First-principles data

We ran r2SCAN+rVV10 with HSE06 band edges on antifluorite Li2O(111) on hexagonal perovskite Ba5Nb4O15(0001) and found that its valence-band edge of Li2O above that of Ba5Nb4O15 is 1.78 eV and its conduction-band edge of Li2O above that of Ba5Nb4O15 is 4.35 eV.

We ran r2SCAN+rVV10 with HSE06 band edges on orthorhombic SrSnO3(010) on cubic CaSe(100) and found that its valence-band edge of SrSnO3 above that of CaSe is -2.70 eV and its conduction-band edge of SrSnO3 above that of CaSe is -1.98 eV.

When tetragonal LaOCl(001) on cubic Mg3NF3(100) is calculated with r2SCAN+rVV10 with HSE06 band edges, the valence-band edge of LaOCl above that of Mg3NF3 is -3.06 eV and the conduction-band edge of LaOCl above that of Mg3NF3 is -2.94 eV.

We ran r2SCAN+rVV10 with HSE06 band edges on Fm-3m KCl(100) on Fm-3m SrS(100) and found that its valence-band edge of KCl above that of SrS is -2.72 eV and its conduction-band edge of KCl above that of SrS is 0.460 eV.

When cubic BaSe(100) on cubic Lu2O3(100) is calculated with r2SCAN+rVV10 with HSE06 band edges, the valence-band edge of BaSe above that of Lu2O3 is 2.17 eV and the conduction-band edge of BaSe above that of Lu2O3 is -0.884 eV.

We ran r2SCAN+rVV10 with HSE06 band edges on cubic CaO(100) on monoclinic Y2Si2O7(110) and found that its valence-band edge of CaO above that of Y2Si2O7 is 1.31 eV and its conduction-band edge of CaO above that of Y2Si2O7 is 0.00381 eV.

When rhombohedral BaSnF6(10-10) on α-CdP2(100) is calculated with r2SCAN+rVV10 with HSE06 band edges, the valence-band edge of BaSnF6 above that of CdP2 is -6.28 eV and the conduction-band edge of BaSnF6 above that of CdP2 is -0.643 eV.

When TiO2(100) (P42/mnm) on rhombohedral KBrO3(11-20) is calculated with r2SCAN+rVV10 with HSE06 band edges, the valence-band edge of TiO2 above that of KBrO3 is 1.01 eV and the conduction-band edge of TiO2 above that of KBrO3 is -0.403 eV.

When cubic SrF2(111) on cubic BaSnO3(100), fit 3 is calculated with r2SCAN+rVV10 with HSE06 band edges, the valence-band edge of SrF2 above that of BaSnO3 is -2.91 eV and the conduction-band edge of SrF2 above that of BaSnO3 is 3.58 eV.

When hexagonal GaN(10-10) on fergusonite GdNbO4(110) is calculated with r2SCAN+rVV10 with HSE06 band edges (remark: 4f levels left out), the valence-band edge of GaN above that of GdNbO4 is 1.53 eV and the conduction-band edge of GaN above that of GdNbO4 is -0.457 eV.

When Fm-3m KBr(100) on F-43m YNiBi(110), fit 3 is calculated with r2SCAN+rVV10 with HSE06 band edges, the valence-band edge of KBr above that of YNiBi is -4.92 eV and the conduction-band edge of KBr above that of YNiBi is 0.379 eV.

When hexagonal InN(11-20) on trigonal BaZnO2(01-12) is calculated with r2SCAN+rVV10 with HSE06 band edges, the valence-band edge of InN above that of BaZnO2 is 0.450 eV and the conduction-band edge of InN above that of BaZnO2 is -2.85 eV.

When zinc-blende BeTe(110) on hexagonal CdS(11-20) is calculated with r2SCAN+rVV10 with HSE06 band edges, the valence-band edge of BeTe above that of CdS is 1.11 eV and the conduction-band edge of BeTe above that of CdS is 1.30 eV.

When rhombohedral CaPtF6(01-12) on rhombohedral CaSnF6(01-12) is calculated with r2SCAN+rVV10 with HSE06 band edges, the valence-band edge of CaPtF6 above that of CaSnF6 is 2.30 eV and the conduction-band edge of CaPtF6 above that of CaSnF6 is -1.02 eV.

When rhombohedral Al2O3(0001) on orthorhombic V2MoO8(010) is calculated with r2SCAN+rVV10 with HSE06 band edges, the valence-band edge of Al2O3 above that of V2MoO8 is 0.658 eV and the conduction-band edge of Al2O3 above that of V2MoO8 is 6.91 eV.

When Pm-3m KZnF3(100) on I-42m Cu2CdSnS4(001) is calculated with r2SCAN+rVV10 with HSE06 band edges, the valence-band edge of KZnF3 above that of Cu2CdSnS4 is -2.33 eV and the conduction-band edge of KZnF3 above that of Cu2CdSnS4 is 2.97 eV.